Simulation summary

## SrAgZn (C2/m)
r2SCAN meta-GGA results
mean Bader basin volume (Sr): 20.5 Å³
mean Bader basin volume (Ag): 29.1 Å³
mean Bader basin volume (Zn): 24.1 Å³

## Cs2CaPaSe4 (P2/m)
r2SCAN+rVV10 shifted to the HSE06 gap results
refractive index at 589 nm (at 41° from c): 2.18
refractive index at 589 nm (along b): 2.25
refractive index at 589 nm (at 24° from a): 2.29

## BaAu2Ga3 (P6/mmm)
r2SCAN meta-GGA results
absorption of a small sphere in water (400 to 700 nm): 18 μm²/μm³
absorption of a small sphere in water (700 to 1350 nm): 3.7 μm²/μm³

## Y2RuPdC (P4/mmm)
r2SCAN meta-GGA results
mean Bader basin volume (Y): 15.0 Å³
mean Bader basin volume (Ru): 22.3 Å³
mean Bader basin volume (Pd): 28.8 Å³
mean Bader basin volume (C): 12.4 Å³

## Ti5TaSn2 (P-4m2)
r2SCAN meta-GGA results
density: 7.50 g/cm³

## MgMnPt4Al2 (R-3m)
r2SCAN+SOC results
magnetic anisotropy constant: 3.34 MJ/m³
magnetic anisotropy energy: 2.5 meV per magnetic atom
magnetic anisotropy field: 19 T
magnetic hardness parameter: 4.62
bound on the energy product: 39 kJ/m³
spin magnetisation: 0.44 T

## SrAsO3 (P1)
r2SCAN meta-GGA results
distance to the next valence band: 0.74 eV

## SrAg2ZnGa (Imm2)
r2SCAN meta-GGA results
width of hyperbolic range: 0.00 eV
mean interband ε2 from 800 to 2500 nm: 36

## TiCoIrZn (F-43m)
r2SCAN meta-GGA results
shear modulus: 79.1 GPa
Young's modulus: 209 GPa
Poisson ratio: 0.32
density: 11.4 g/cm³
hydrostatic bulk modulus: 193 GPa
universal anisotropy index: 1.2

## Y2IrAl (P21/m)
r2SCAN meta-GGA results
interband ε2 (3 eV): 9.7
interband ε2 (5 eV): 6.0

## Zr6CuSn2 (P-62m)
r2SCAN meta-GGA results
nearest neighbours (Zr–Cu): 2.67 Å
nearest neighbours (Zr–Sn): 3.01 Å

## K3AlBr6 (Cmc21)
r2SCAN+rVV10 results
electrons per atom (filled shells, K 3p): 6.0
band centre from the valence band top (filled shells, K 3p): -12.33 eV
electrons per atom (filled shells, Al 3p): 1.5
electrons per atom (filled shells, Br 4p): 5.6
band centre from the valence band top (filled shells, Br 4p): -1.85 eV